1. Sn2SbAs (space group P4/mmm): SCAN (remark: doubtful: it includes the strain energy of another functional's geometry) E_mix (ref. SnAs and SnSb, both Fm-3m) 41.47 meV atom⁻¹